Crystal & Symmetry & System & Method & Result \\
\hline
BiAlO3 & R3m & +0.5% biaxial strain in the (0001) plane & DFT (LDA) & calculated smallest valence-to-conduction band gap at the same k-point 2.479 eV \\
InTaO4 & P-4m2 & - & DFT-PBEsol & enthalpy of formation -2.33 eV per atom \\